{"compound": "AlIn2Y2N5", "space_group": "R-3m", "method": "DFT (PBEsol)", "electron effective mass [electron masses]": 0.38}
{"compound": "Ga3In2P2As3", "space_group": "Imm2", "system": "-4.5% strain applied along the [001] axis", "method": "DFT (LDA)", "remark": "doubtful: the gap is so narrow that the bands may be inverted", "electron effective mass [electron masses]": 0.02}
{"compound": "Zn3CdS2Se2", "space_group": "P3m1", "system": "-2.4% isotropic strain within the (0001) plane", "method": "GLLB-SC", "electron effective mass [electron masses]": 0.14}
{"compound": "ZrSi2O6", "space_group": "C222", "system": "-1% uniaxial strain along [100]", "method": "DFT (PBE)", "electron effective mass [electron masses]": 0.66}
{"compound": "AlGa5In2N8", "space_group": "P3m1", "system": "-1.6% isotropic strain within the (0001) plane", "method": "DFT (PBE)", "electron effective mass [electron masses]": 0.13}
{"compound": "Al2ScLuO6", "space_group": "R3", "method": "DFT (PBEsol)", "remark": "doubtful", "electron effective mass [electron masses]": 3.81}
{"compound": "TiZrPb2O6", "space_group": "P4mm", "method": "DFT (PBE)", "remark": "doubtful", "electron effective mass [electron masses]": 0.93}
{"compound": "ZrPbS3", "space_group": "Pnma", "method": "DFT (PBE)", "electron effective mass [electron masses]": 0.85}
{"compound": "Al2YScO6", "space_group": "P-3m1", "system": "+1.6% isotropic strain within the (11-20) plane", "method": "DFT (PBEsol)", "electron effective mass [electron masses]": 0.42}
{"compound": "ZrHfSe4", "system": "two-dimensional crystal, +2% equibiaxial in-plane strain", "method": "DFT (PBEsol)", "remark": "doubtful", "electron effective mass [electron masses]": 0.32}
{"compound": "AlGaIn2O6", "space_group": "Cm", "system": "+0.8% strain applied along the [010] axis", "method": "DFT (PBE)", "electron effective mass [electron masses]": 0.22}
{"compound": "Sn2Mo", "space_group": "P6_422", "method": "DFT (r2SCAN)", "remark": "doubtful", "electron effective mass [electron masses]": 0.93}
{"compound": "SnTi2O6", "space_group": "C222", "method": "DFT (r2SCAN)", "electron effective mass [electron masses]": 1.59}
{"compound": "TaInN2F2", "space_group": "P-4m2", "method": "rev-vdW-DF2", "electron effective mass [electron masses]": 0.29}
{"compound": "cubic CdKF3", "system": "at 12 GPa", "method": "GLLB-SC", "electron effective mass [electron masses]": 0.52}
{"compound": "SnHfMg4O8", "space_group": "C2/m", "method": "r2SCAN+rVV10", "electron effective mass [electron masses]": 0.37}